First-principles data

Formula & Symmetry & Method & Volume [Å³ per atom] \\
\hline
Ba2Ag2AsBi & P-6m2 & r2SCAN+SOC & 31 \\
Ag$_{4}$Si & No. 229 & PBEsol & 19 \\